Simulation summary

HSE06 gives YAs5O14 (space group Pnma, no. 62) a calculated min. direct gap of 4.92 eV.

r2SCAN predicts that the (100) face of Sc2Cu3Al5 intermetallic (space group Cmc21, no. 36) has a surface energy per unit area of 1.63 J m⁻².

a model fitted to full electron-phonon transport (PBEsol, on bands fitted to HSE06's) predicts that monoclinic Ag2CO3 (remark: not converged) has an optimal orientation-averaged p-type S²σ from a model fitted to full e-ph matrix elements of 5.2 μW/(cm K²).

r2SCANh, of the electrons alone, at long wavelengths predicts that YGG (Y3Ga5O12) has a birefringence Δn of 0.000 and a real part of the refractive index of 1.918. Measurements on it find a refractive index of 1.91 (garnet, at 1060 nm).

r2SCAN gives the scandium zirconium oxide Sc4Zr3O12 (space group P-1, no. 2) a ρ of 4.81 g/cm3, a ΔE vs. competing phases of 20 meV per atom and an atomisation energy per atom of 7.32 eV per atom.

r2SCAN predicts that Hf3ZrN4 (space group P-6m2) has a ρ of 12.06 g/cm3, a ΔE vs. competing phases of 0 meV per atom, an atomisation energy per atom of 7.43 eV per atom and a Fermi-level density of states of 0.08 per eV per atom.

r2SCAN, harmonic gives ilmenite-type CuVO3 (space group R-3, no. 148) (element: Cu) an RMS displacement of Cu along one axis at 298 K (r2SCAN) of 0.093 Å.

r2SCAN predicts that the (001) surface of Cu6Zn2Ge (space group Cmcm) has a surface energy per unit area of 1.02 J m⁻².

r2SCAN gives Fe5Ga3 intermetallic (space group Cmmm, no. 65) a formation energy of -0.09 eV per atom.

r2SCAN gives the (100) face of ZrPd6Zn intermetallic (space group P4/mmm, no. 123) a surface energy per unit area of 1.61 J m⁻².

r2SCAN predicts that the radium germanide Ra2Ge (space group Fm-3m, no. 225) has a cutoff MFP giving half of the total lattice thermal conductivity at room temperature by the BTE with the r2SCAN meta-GGA of 35.2 nm and a relative weight of four-phonon processes in the scattering of heat-conducting phonons at room temperature (r2SCAN Boltzmann transport) of 11.1 %.

r2SCAN predicts that the (114) face of ScTcSn4 intermetallic (space group I4/mcm, no. 140) has a surface energy per unit area of 1.02 J m⁻².